formula  space group  theory  result
Pd4Pt2Bi  C2/m  r²SCAN  field gradient Vzz (Bi) -11.3 ×10²¹ V/m²; field gradient's asymmetry (Bi) 0.92; quadrupole coupling size (Bi) 116 MHz; highest NQR line (Bi) 17.9 MHz
Ca2Pd9Bi  P4/mmm  r²SCAN  unscreened plasma energy of free electrons 3.35 eV; least unscreened plasma energy over polarisations 3.08 eV; plasmonic quality −ε1/ε2 at 633 nm 0.02; sunlight absorbed by an opaque piece 42 %; daylight through a 10 nm film 22 %; width of hyperbolic range 0.00 eV
Tl2Cr2GeS6  C2/m  r²SCAN  mean Bader charge (Tl) 0.64 e; mean Bader charge (Cr) 1.42 e; mean Bader charge (Ge) 1.42 e; mean Bader charge (S) -0.92 e
La2RuRh3  P63/mmc  r²SCAN  permittivity at 633 nm (ε1) 0.72; permittivity at 633 nm (ε2) 31
La2Y3Au4  P21/c  r²SCAN  resistivity times mean free path along worst axis 35.5 ×10⁻¹⁶ Ω m²
La2CuAg2  Amm2  r²SCAN  plasma frequency 3.83 eV; rms Fermi velocity 4.68 ×10⁵ m/s; resistivity times mean free path 16.3 ×10⁻¹⁶ Ω m²; lowest plasma frequency 3.60 eV; highest plasma frequency 3.98 eV; resistivity times mean free path along best axis 15.1 ×10⁻¹⁶ Ω m²
Rh5CuGa4  P4/mmm  r²SCAN  formation energy -0.61 eV per atom
Y3Sc2S7  Cm  r²SCAN  nearest neighbours (Sc–S) 2.54 Å; nearest neighbours (Y–S) 2.66 Å
C11H9N5S  P-1  r2SCAN+rVV10 shifted to the HSE06 gap  calculated onset above band gap 0.00 eV; onset of direct absorption at 10 per μm 2.83 eV; direct absorption at 589 nm 0.00 per μm; efficiency of an ideal solar cell 0.5 μm thick by direct absorption 10.0 %
Rh2B  Pnma  r²SCAN  shear modulus 57.2 GPa; Young's modulus 158 GPa; Poisson ratio 0.38; density 10.4 g/cm³; hydrostatic bulk modulus 217 GPa; universal anisotropy index 2.1
Cs3MgH5  I4/mcm  r2SCAN + spin-orbit coupling  valence spin splitting 0.00 meV; valence spin splitting coefficient α 0.00 eV Å; conduction spin splitting 0.00 meV; conduction spin splitting coefficient α 0.00 eV Å
CrMnRu4Ga2  P4/mmm  r²SCAN  mean Bader charge (Cr) 0.93 e; mean Bader charge (Mn) 0.73 e; mean Bader charge (Ru) -0.62 e; mean Bader charge (Ga) 0.40 e